r2SCAN meta-GGA run on orthorhombic MgZn3S2Te2 [Amm2] finished: hole effective mass (harmonic mean over directions) = 0.362 m₀